* an O vacancy with added 2 H near the interface of amorphous Al2O3 on SnO(001), 1.1 Å into the amorphous Al2O3 from interface 1: r2SCAN+rVV10 (remark: one site in one model; not checked against measurements) binding energy (positive if bound) relative to 2 separate atoms of interstitial H 4.9 Å into the amorphous Al2O3 (Fermi level at the VBM of SnO) 0.75 eV, binding energy (positive if bound) relative to 2 separate atoms of interstitial H 4.9 Å into the amorphous Al2O3 (Fermi level at mid-gap of SnO) 0.75 eV, binding energy (positive if bound) relative to 2 separate atoms of interstitial H 4.9 Å into the amorphous Al2O3 (Fermi level at the CBM of SnO) 0.75 eV
* amorphous TiO2, reaction Ti-O + HCl → Ti-Cl + H-O of one molecule with one Ti-O bond, mean over 3 typical bonds: PBE0-D3(BJ) on r2SCAN+rVV10 geometries (remark: the same calculation in r2SCAN+rVV10 missed its lab check on reaction energies; a learned potential made the glass; the search is unsure in glasses with a metal; many such bonds gave no path; at some sites the attacked bond doesn't fully break) ΔE_rxn (vs. free molecule + empty glass, negative = favourable) 1.12 eV